Simulation summary

According to r²SCAN+rVV10//rev-vdW-DF2, the reaction Si2H6* → SiH3SiH2* + H* on Si-terminated tetragonal MoSi2(112) precovered with 12.1 O per nm² (1.24 nm² cell) (remark: not checked against measurements; the surface itself rearranges; the layer has a lower arrangement that the search missed; may include a further rebuilding of the surface) has an energy of reaction with all species adsorbed separately of -0.40 eV. At the r²SCAN ΔSCF on r²SCAN+rVV10 geometries level, a C atom (in a molecule with no bond to the surface; bonded to H and 2 C) of intact adsorbed hexafluoroacetylacetone (enol) on α-cristobalite SiO2(101) surface with 4.9 single silanol groups per nm² (areal coverage of 0.61 per square nanometer) (remark: its lab check passed, but had no case like this) shows a C 1s binding energy (referenced to the vacuum level of the adsorbate-free surface, calibrated to one measured line) of 291.76 eV. According to r²SCAN+rVV10, NH2 adsorbed on Cl-terminated Si(100)-(2×1) with one Cl per dimer atom (not dissociated, surface concentration 0.85E14 cm-2) (remark: at best metastable, as a reacted form is lower in r2SCAN+rVV10; a bond of the surface opens) has a ΔE_vac on adsorption of -0.20 eV and an adsorbate spin magnetic moment from Hirshfeld partitioning (absolute value) of 0.00 μ_B. According to DD-r²SCAN, Cu on La's site in hexagonal La2O3 (P-3m1) (in its lowest form at each charge) (remark: not checked against measurements) has a min eig(P_ij), elastic dipole tensor, q = -2, E_F − E_VBM = 0 (positive for expansion) of 3.4 eV, a median eigenvalue of P_ij for q = -2 and E_F = E_v (positive = lattice expansion) of 5.1 eV and a P_1 in the -2 charge state for E_F = E_v (elastic dipole principal values ordered P_1 ≥ P_2 ≥ P_3, positive for dilatation of the crystal) of 5.9 eV. At the RPBE//rev-vdW-DF2 level, the reaction SiHBr3* → SiBr3* + H* on Mo(110) (remark: not checked against measurements) shows an energy of reaction with all species adsorbed separately of -1.12 eV. At the scalar-relativistic LDA level, a free pair of neutral calcium and scandium atoms (lowest state found, impact parameter b = 0, vs. E_cm) (remark: not checked against measurements) shows a distance of closest approach at 1 eV of 1.982 Å, a distance of closest approach at 3 eV of 1.784 Å, a distance of closest approach at 10 eV of 1.516 Å, a distance of closest approach at 30 eV of 1.252 Å, a distance of closest approach at 100 eV of 0.948 Å and a distance of closest approach at 300 eV of 0.714 Å. At the RPBE level, a single Mn adatom on TiN(111), with a full layer of NH in the places of the next N (unreacted with the surface) (remark: the same calculation in r2SCAN+rVV10 missed its lab check; an idealized termination) shows an energy released on adsorbing a free atom from vacuum (positive if exothermic) of 1.54 eV. At the PBE0-D3(BJ)//ωB97X-D3(BJ) level, the MnCl + Cl channel of gas-phase MnCl2 dissociation (remark: not checked against measurements) shows a bond cleavage energy at 0 K of 4.48 eV. According to r²SCAN+rVV10, single Ir atom on unsupported graphene with a six-carbon hole (one ring) functionalized with F, one per rim atom on all 6 rim atoms (adatom binding site, substrate supercell of 72 atoms) has a work function of the face carrying the atom of 4.20 eV. According to PBE0-D3(BJ)//ωB97X-D3(BJ), the gas-phase dissociation Fe(chd)(CO)2 → Fe(chd)(CO) + CO (chd: 1,3-cyclohexadiene) (remark: not checked against measurements; a ground state's spin is unsure) has a bond cleavage energy at 0 K of 1.13 eV. At the rev-vdW-DF2 level, the reaction CH2N* → CH2* + N* on Si-terminated TaSi2(10-12) (remark: this method missed its lab check; the surface itself rearranges) shows a forward barrier E_a,fwd, referenced to the adsorbed reactant of 0.89 eV. At the PBEsol ΔSCF on r²SCAN+rVV10 geometries level, a surface Al atom (bonded to 3 O and H; 0.4 Å above the adsorbate-free surface's top heavy atom) beside intact adsorbed SiHCl3 on pristine α-Al2O3(0001) (areal coverage of 0.73 per square nanometer) (remark: its lab check passed, but had no case like this; at best metastable, as a reacted form is lower; a bond of the surface opens) shows a ΔBE(Al 2p3/2) vs. the substrate peak of 0.39 eV.